Simulation summary

At the DFT-PBEsol level, SrSb2 (Fd-3m) (wavelength: 532, thickness: 10) shows a chroma C* of 15, a fraction of incident solar radiation absorbed by a flat surface of 24 %, a daylight transmittance at a film thickness of 10 nm of 37 %, a width of the spectral range with hyperbolic behavior of 0.00 eV and a reflectivity difference ΔR between polarisations at λ = 532 nm of 0 points.
At the HSE06 with spin-orbit coupling level, trigonal Bi2Ca4Te3I2 (P-3m1) shows an Eg (HSE06+SOC) of 0.20 eV and a topologically nontrivial band gap calculated with HSE06 of 0.20 eV.
At the r2SCAN+U level, triclinic Cr2Li7O6F3 (P-1) shows a max. atomic moment of 1.67 μ_B, a saturation magnetic polarisation Js of 0.00 T and a ferromagnetic stabilization energy relative to the lowest competing magnetic order of -9 meV per magnetic atom.
At the DFT-r2SCAN level, orthorhombic Cd2Hg2Na11 (C222) shows an atomic volume of 31.4 A^3/atom.
At the DFT-r2SCAN level, cubic Hg3Se2F2 (I213) shows a calculated bandgap of 2.09 eV.
According to r2SCAN+rVV10, tetragonal NaRbS (P4/nmm) has a density of 2.86 g/cm³, a decomposition energy (negative if stable) of -48 meV atom⁻¹ and an atomization energy per atom of 2.98 eV/atom.
At the r2SCAN+rVV10 level, RbNbBr6 (I-4) shows a density of 3.95 g/cm³ and an atomization energy per atom of 3.33 eV/atom.
According to DFT-PBEsol, orthorhombic AuPtNb (Imm2) has a 300 K nanowire resistivity for a square cross section 8 nm on a side of 21.0 μΩ cm.
According to PBEsol, for the best-conducting or the mean polarisation, tetragonal Cd4Mg4Ba (I4/mmm) (wavelength: 800, thickness: 10) has a lowest plasmon energy ħω_p (highest-conductivity or averaged polarization) of 8.39 eV.
At the r2SCAN with independent particles and r2SCAN's gap, where absorption reaches 1 per μm level, hexagonal Rb3Sb (remark: by direct transitions alone, 0.27 eV above the indirect gap) shows a photon energy at which the absorption coefficient reaches 1 μm⁻¹ of 0.72 eV.
According to DFT-r2SCAN, Ga3O3(PO4) (R3m) has a calculated direct band gap of 4.23 eV.
According to r2SCAN+rVV10, trigonal La2CaGeCl4 (P-3m1) has a net spin moment of 0.00 Bohr magnetons per atom.
At the DFT-r2SCAN level, triclinic Ti2SeS2 (P-1) shows a density of 4.25 g/cm³, an atomization energy per atom of 5.09 eV/atom and an electronic DOS g(EF) of 0.461 per eV per atom.
According to DFT-r2SCAN, orthorhombic VCdO3Cl (Pnma) has an atomic volume of 16.5 A^3/atom.
According to r2SCAN+rVV10 with independent particles and HSE06's gap, where absorption reaches 1 per μm, trigonal AsSeI (P3m1) (remark: by direct transitions alone, 0.03 eV above the indirect gap) has a photon energy at which the absorption coefficient reaches 1 μm⁻¹ of 1.76 eV.
At the DFT-r2SCAN level, tetragonal Sn2In2Pd (P4bm) shows a ΔHf of -0.21 eV/atom.
According to r2SCAN+rVV10, AlTeBr (Pca21) has a density of 3.99 g/cm³, a decomposition energy (negative if stable) of 14 meV atom⁻¹ and an atomization energy per atom of 3.43 eV/atom.
According to DFT-r2SCAN, tI32-BaGe3 has a net spin moment of 0.00 Bohr magnetons per atom.
According to isotropic Eliashberg theory in PBEsol, L11 AgPt has an isotropic Eliashberg Tc of 0.0 K.
At the r2SCAN, for one domain at 0 K level, cubic CoMgNaH6 (F-43m) shows a magnitude of the longitudinal piezoelectric coefficient d33 along c of 0.0 pC/N.
At the r2SCAN+D4 level, BiThO3(IO3) (Pc) shows a density of 8.04 g/cm³ and a decomposition energy (negative if stable) of 111 meV atom⁻¹.
According to r2SCAN+D4, monoclinic POBr9 (P21/m) has a calculated Kane parameter Ep for the transition across the lowest direct bandgap of 0.01 eV.
According to DFT-HSE06, monoclinic AuTlCl4 (C2/c) has a calculated bandgap of 2.33 eV.
At the DFT-r2SCAN level, Ra2IBrF2 (P4/nmm) shows an isotropic average of the lattice thermal conductivity tensor at 300 K without isotopic disorder (phonon Boltzmann equation, r2SCAN meta-GGA) of 1.28 W/(m·K) and a four-phonon scattering rate of heat-carrying phonons normalized to their total rate at 300 K (Boltzmann equation, r2SCAN functional) of 16 %.